| Formula | Space group | System | Functional | Remark | Result |
|---|---|---|---|---|---|
| Al-doped monoclinic Hf<sub>0.75</sub>Zr<sub>0.25</sub>O<sub>2</sub> (P21/c) with Al on 6.25% of cation sites and charge-compensating vacancies on 1.56% of O sites | - | zero stress, one Hf<sub>23</sub>Zr<sub>7</sub>Al<sub>2</sub>O<sub>63</sub> special quasirandom structure (SQS) | r2SCAN+rVV10 | not checked against measurements | energy relative to the polar Pca21 phase -38.8 meV per formula unit |
| 4H-SiC(0001), with one OH on each top Si atom | - | ordered monolayer of the aminosilane C12H29NSi (O-H* + R-SiMe2(NMe2) → O-SiMe2R* + HNMe2, R = octyl), 2.04 molecules per nm², 1 per cell | BEEF-vdW on rev-vdW-DF2 geometries | this kind of calculation missed its lab check; on the hexagonally stacked one of this polytype's two terraces; such changes were mostly too negative; the uncoated slab has two close forms, which differ in work function | change in work function on coating (the step in the vacuum level, with no band bending) 0.06 eV |
| NH<sub>3</sub> on Rh(211) in the presence of preadsorbed EtCp (1.7 ligands/nm²) | - | surface cell area 1.78 nm² | optB88-vdW//rev-vdW-DF2 | the same calculation in rev-vdW-DF2 missed its lab check on clean surfaces | adsorption energy (negative if bound) -0.99 eV |
| HfZrO<sub>4</sub> | Pc | W<sub>Hf</sub>–Sr<sub>Hf</sub>, polar orthorhombic phase, Hf and Zr in alternate (001) planes, charge +1, spin 1/2, about C1 symmetry, nucleus: W with 7 O at 1.77 to 2.30 Å, part of the defect, 3.77 Å from the atom with the most spin | HSE06 hybrid DFT | transition-metal guests' couplings missed their lab check; this charge is never the stable one; the PAW potential made test molecules' isotropic parts too large; the isotropic part lacks core polarization; in a test radical the isotropic part was over 25% off the all-electron value | isotropic ¹⁸³W hyperfine coupling a -0.10 MHz |
| glassy In<sub>2</sub>O<sub>3</sub> | - | O atom (bonded to 4 In; 3.88 Å from the defect) at an O vacancy with one H 2.1 Å away (charge -1; as H on metal; the missing O was bonded to 3 In; the metals nearest to the vacant site are In at 1.6 Å, In at 1.8 Å, In at 2.1 Å, In at 3.6 Å and In at 3.8 Å) | r2SCAN meta-GGA | not checked against measurements; a learned potential made the glass; it may ionize in a larger cell; metals trap two of the electrons, and in HSE06 such forms are almost never as stable as charge +1; without the cell's charged background, about 0.2 eV higher per unit of positive charge; with the core hole its sign may differ | initial-state O 1s binding-energy shift (relative to its element's mean in the defect-free film) 0.02 eV; initial-state O 1s binding-energy shift (relative to the same atom without the defect) -0.01 eV |
| fluorinated wurtzite-phase ZnO(10-10) carrying 11.9 F/nm² | - | C atom (in C2H6Al; bonded to 3 H and Al) of reacted AlMe2Cl (split into C2H6Al (on F, O and Zn) and Cl (on Zn)), adsorbed at an areal density of 0.75/nm² | r2SCAN+rVV10 | the surface is metastable, as it has a lower form; other products may be lower | bond length C-H 1.09 Å; bond length C-Al 1.93 Å; height above the adsorbate-free surface's top heavy atom 1.7 Å |
| alpha-Ge | - | S<sub>Ge</sub>–B<sub>Ge</sub>, most favourable atomic arrangement for each defect charge | HSE06 hybrid DFT | - | lowest principal value of the elastic dipole (positive if it expands the crystal) (charge +1, Fermi level at the valence band top) -10.2 eV; middle principal value of the elastic dipole (positive if it expands the crystal) (charge +1, Fermi level at the valence band top) -10.2 eV; highest principal value of the elastic dipole (positive if it expands the crystal) (charge +1, Fermi level at the valence band top) 1.5 eV |
| Mn-for-Mo substitution at the coincidence interface of O-terminated α-quartz SiO<sub>2</sub>(0001) on tetragonal MoSi<sub>2</sub>(110) | - | Mo-site substitutional solute 1.9 Å off the interface plane, 1 solute per 1.59 nm², 9:7 surface-cell ratio, 19° in-plane rotation, SiO<sub>2</sub> under 4.4% and 4% strain | r2SCAN meta-GGA | not checked against measurements; an idealized interface, with no sites tried inside the SiO2; the partner has distorted | segregation energy from a substitutional site in bulk MoSi2 (negative if bound) -1.25 eV |
| wurtzite GaN | P63mc | In on Ga's site next to a vacancy of Ga, charge -3, atom: Ga with 4 N at 1.84 to 1.99 Å, 3.1 Å from the defect | r2SCAN meta-GGA | - | Bader charge of Ga (ground state) 1.60 e; change in the Bader charge of Ga (from the perfect crystal) -0.01 e |
| wurtzite AlN | P6<sub>3</sub>mc | Zn<sub>Al</sub>–Zn<sub>Al</sub>, charge -1, spin 1/2, about Cs symmetry, nucleus: N with 3 Al at 1.85 to 1.88 Å and 1 Zn at 2.00 Å, 3.21 Å from the atom with the most spin, mean of 2 alike | HSE06 hybrid DFT | - | isotropic ¹⁴N hyperfine coupling a 3.69 MHz; axial ¹⁴N hyperfine coupling b (A∥ = a + 2b) 3.15 MHz; quadrupole coupling eQVzz/h of ¹⁴N 0.92 MHz; field-gradient asymmetry η 0.36; net spin on the atom (in its Voronoi cell) 0.058 electrons; net s spin on the atom (in its PAW sphere) 0.002 electrons |
| bare Co(0001) | - | band of the skeletal bend at C bonded to two C, Co and N (the 3rd highest in wavenumber of 3 such; one mode per cell) at the reacting site after the step aniline → NHPh* + H* (aniline dissociates at a bond to H), 0.8 nm² cell | r2SCAN+rVV10 | the product may have lower forms | share of the named motion in the band 29 % |
| SiH3(NMe2) adsorbed on bare β-Si3N4(10-10) | - | undissociated, 0.76 molecules/nm² | r2SCAN+rVV10 | at best metastable, as a reacted form is lower in r2SCAN+rVV10 | deformation energy of the surface 0.57 eV; deformation energy of the adsorbate 0.40 eV; interaction energy of the deformed adsorbate and surface -3.66 eV; nonlocal dispersion term of the adsorption energy -0.39 eV |